vaesite (NiS2), (001)-oriented surface, 11.0 Å thick by r2SCAN meta-GGA => electron work function 4.96 eV
Ta3W2 (space group Fmmm, No. 69), neutral O interstitial defect, 35-atom supercell, Ta-rich conditions by r2SCAN+D3(BJ)-ATM (remark: doubtful: it includes the strain energy of another functional's geometry) => ΔEf -3.66 eV